| Formula | Space group | Method | Bulk resistivity times mean free path along the axis where the product is largest [×10⁻¹⁶ Ω m²] |
|---|---|---|---|
| Ni2Cu2AuZn2 | C2/m | r²SCAN | 8.86 |